DFT (r2SCAN) predicts that C on the Si site at the (114)[1-10] symmetric tilt grain boundary in C11b WSi<sub>2</sub> (substitutional at the most open Si site, one solute per 0.82 nm²) (remark: not checked against measurements) has an E<sub>seg</sub> relative to a substitutional site in bulk WSi<sub>2</sub> (negative if bound) of -2.53 eV.